Calculated properties

CaCo2O4 (Fd-3m); r²SCAN; total-energy difference E − E_Pnma: 99.00 meV/atom